Relaxed structures from a DFT study of Zr(NMe2)4 adsorbed on β-Si3N4(0001) with 6.0 OH and 6.0 NH per nm²

They can include metastable forms and reference structures, such as a clean host or a free molecule. Learned potentials proposed many of the starting structures, and made any amorphous part.

A slab (C8H60N64O9Si45Zr), relaxed in r2SCAN+rVV10 with the first 60 atoms held:
187
Lattice="13.1581 0 0 -6.5791 11.3953 0 0 0 32" pbc="T T F"
H 10.907 0.976 5
H 6.859 1.361 5
H 1.971 1.461 5
H 4.328 4.775 5
H 0.28 5.159 5
H 8.55 5.26 5
H -2.251 8.573 5
H 6.859 8.957 5
H 1.971 9.058 5
H 4.546 1.866 5.36
H -0.657 2.727 5.36
H 9.268 3.005 5.359
H -2.033 5.664 5.36
H 5.922 6.525 5.36
H 2.689 6.803 5.359
H 4.546 9.463 5.36
H -0.657 10.323 5.36
H -3.89 10.602 5.359
N 8.772 0 6.197
Si 10.487 0.212 6.197
Si 7.731 1.379 6.197
Si 1.52 2.207 6.197
N -0.203 2.392 6.197
N 4.609 2.426 6.197
N 8.752 2.779 6.197
N 2.193 3.798 6.197
Si 3.908 4.011 6.197
Si 1.152 5.177 6.197
Si 8.099 6.006 6.197
N -1.97 6.225 6.197
N 6.376 6.191 6.197
N 2.173 6.577 6.197
N -4.386 7.597 6.197
Si -2.672 7.809 6.197
Si 7.731 8.975 6.197
Si 1.52 9.804 6.197
N -0.203 9.989 6.197
N 4.609 10.023 6.197
N -4.406 10.375 6.197
N 4.386 0 7.649
N 10.985 1.02 7.649
N 1.97 1.372 7.649
N 6.782 1.406 7.649
Si 5.059 1.591 7.649
Si -1.152 2.42 7.649
Si 9.251 3.586 7.649
N -2.193 3.799 7.649
N 4.406 4.818 7.649
N 0.203 5.205 7.649
N 8.549 5.171 7.649
Si -1.52 5.389 7.649
Si 5.427 6.218 7.649
Si 2.672 7.384 7.649
N 4.386 7.597 7.649
N -2.173 8.617 7.649
N 1.97 8.969 7.649
N 6.782 9.003 7.649
Si 5.059 9.188 7.649
Si -1.152 10.017 7.649
Si -3.908 11.183 7.649
N 8.772 0.001 9.126
Si 10.494 0.2 9.099
Si 7.739 1.392 9.099
Si 1.512 2.207 9.115
N -0.217 2.396 9.1
N 4.619 2.412 9.101
N 8.769 2.79 9.098
N 2.194 3.8 9.118
Si 3.913 3.995 9.1
Si 1.161 5.186 9.094
Si 8.082 6.007 9.098
N -1.966 6.212 9.095
N 6.356 6.185 9.101
N 2.183 6.59 9.097
N -4.386 7.594 9.12
Si -2.667 7.799 9.101
Si 7.738 8.984 9.093
Si 1.501 9.806 9.098
N -0.223 9.992 9.102
N 4.607 10.004 9.096
N -4.395 10.384 9.1
N 0.22 5.231 10.543
N 6.785 8.976 10.53
Si 5.073 9.164 10.543
N 4.385 0.008 10.644
N 11.009 0.988 10.554
N 1.95 1.389 10.574
N 6.805 1.437 10.555
Si 5.077 1.589 10.568
Si -1.154 2.408 10.564
Si 9.257 3.61 10.553
N -2.184 3.801 10.65
N 4.411 4.783 10.559
N 8.52 5.173 10.55
Si -1.501 5.391 10.555
Si 5.409 6.192 10.563
Si 2.659 7.4 10.559
N -2.173 8.598 10.558
N 1.939 8.974 10.553
Si -1.177 10.01 10.564
Si -3.922 11.207 10.565
N 4.378 7.584 10.655
N -4.44 10.332 11.928
Si 10.483 0.21 12.017
Si 7.752 1.375 12.01
N -0.178 2.431 11.988
N 4.568 2.437 11.982
N 8.795 2.734 11.959
Si 3.876 4.006 12.026
Si 1.157 5.154 12.006
Si 8.11 6.015 12.016
N -2.035 6.245 11.952
N 6.405 6.209 11.973
N 2.188 6.528 11.966
Si -2.701 7.835 12.031
Si 7.727 8.966 11.996
Si 1.528 9.82 12.016
N -0.173 10.027 11.969
N 4.554 10.009 11.963
Si 1.536 2.171 12.092
N 8.782 0.002 12.16
N 2.18 3.789 12.159
N 8.757 7.6 12.161
H 9.568 2.643 12.616
H -0.465 3.189 12.608
H -2.498 5.62 12.612
H 2.968 6.423 12.615
H 6.098 6.928 12.628
H 4.026 9.389 12.58
H -0.501 10.719 12.641
H 4.138 1.819 12.674
H -4.361 10.927 12.755
H 5.907 9.525 13.031
H 11.884 1.456 13.096
H -0.596 5.82 13.112
H 6.029 1.994 13.232
H 8.455 4.225 13.223
H 5.263 5.182 13.239
H 1.874 8.021 13.207
O 11.013 1.054 13.311
O 6.798 1.405 13.326
O 4.344 4.88 13.329
O 0.139 5.198 13.28
O 8.627 5.176 13.321
H -1.285 8.945 13.27
O 2.048 8.974 13.314
O 6.702 8.995 13.277
O 1.978 1.301 13.36
O -2.188 8.608 13.369
H -2.467 10.963 14.243
H -5.955 10.769 14.449
H 5.753 0.04 14.691
H -0.633 3.935 14.966
H -4.006 9.626 15.036
C -1.859 11.386 15.05
H -0.511 2.198 15.235
N 4.237 1.308 15.426
N -5.662 10.898 15.416
Zr 2.189 1.491 15.534
H 1.402 5.363 15.547
C -0.207 3.177 15.632
H 6.097 2.257 15.74
N 1.233 3.271 15.703
H 7.734 8.808 15.698
C -4.828 9.722 15.746
H 12.177 0.285 15.932
H -1.868 10.662 15.882
H 5.754 9.927 16.138
C 1.712 4.537 16.2
H 2.804 4.539 16.241
C 6.273 10.885 16.243
C 5.165 2.029 16.272
H 4.725 2.975 16.598
H -0.689 3.287 16.617
H -4.427 9.843 16.751
H 5.433 1.46 17.174
H 1.332 4.745 17.212
H 6.553 11.036 17.285
N 2.196 1.202 17.632
H -2.781 11.227 17.673
H 0.608 2.502 18.09
C 3.072 0.296 18.343
C 1.282 1.802 18.58
H -4.063 10.881 18.849
H 3.637 0.817 19.131
H 0.666 1.05 19.103
H 1.825 2.352 19.366
